First-principles data

Within r2SCAN+rVV10, InAsS [P21/m] is found to have a shear modulus of 32 GPa and a Young's modulus of 82 GPa.